| Compound | Symmetry | Case | Method | Remark | Average electron effective mass [m₀] | lab value |
|---|---|---|---|---|---|---|
| CClN | R3m, #160 | - | rVV10 | - | 1.00 | - |
| SnPt3S8 | C2/m | -2.4% biaxial strain in the (100) plane | rev-vdW-DF2 | - | 0.41 | - |
| C6H16O14 | P-1, #2 | -0.5% (001) biaxial strain | r²SCAN+D3(BJ) | - | 0.67 | - |
| CsCuF6 | R-3, #148 | +0.5% (10-10) biaxial strain | AM05 | - | 3.64 | - |
| SiO2 | P6322, #182 | -2.4% axial strain along [0001] at fixed cross-section | TASK | - | 0.59 | SiO2 (amorphous): electron mass 0.5 m_e (film, tunnelling effective mass, thermally grown thin oxide, Fowler-Nordheim tunnelling) |
| KNbO3 | Pm-3m | - | MVS | - | 0.42 | - |
| Ag2Co2TiSe6 | P-31m | - | rMS-RPBEl | doubtful: the gap is so narrow that the bands may be inverted | 1.48 | - |
| Cd3ZnS2Te2 | R3m, #160 | - | r²SCAN+rVV10 | - | 0.12 | - |
| Na2LiSbSe4 | I-4, #82 | - | TASK | - | 0.99 | - |
| C23H12F3NO6S4 | P-1, #2 | at a pressure of 2 GPa | DFT-LDA | doubtful: the cell isn't fully relaxed | 3.02 | - |
| Au2SiSe3 | Cmc21 | - | WC | - | 0.45 | - |
| La2AlLuO6 | Pm | +1% uniaxial strain along [001] | DFT (PBEsol) | - | 0.53 | - |